| formula | space group | case | functional | calcium vacancy migration energy [eV] |
|---|---|---|---|---|
| Ca₂H₂S₃ | P3̄m1 | ion: Ca, by: vacancy, directions: 1 | r2SCAN (on a learned potential's structures, which DFT didn't relax again where its forces were small, with any size correction from that potential's own relaxations) | 0.68 |
| Y₂CaO₄ | Fd3̄m | ion: Ca, by: vacancy, directions: 1 | r2SCAN (on a learned potential's structures, which DFT didn't relax again where its forces were small, with any size correction from that potential's own relaxations) | 0.37 |